PBEsol gives the band of the Si-O stretch of OH bonded to Ir and Si (one mode per cell) at the reacting site after the step O-H* + Ir(EtCp)(cod) → O-Ir(cod)* + EtCpH (cod = 1,5-cyclooctadiene) on OH-terminated α-cristobalite SiO2(101) with 4.9 single Si-OH groups per nm² (1.6 nm² cell) (remark: not checked against measurements; another conformer than in r2SCAN+rVV10; the product may have lower forms) an out-of-plane IR intensity per cell of 76 km/mol.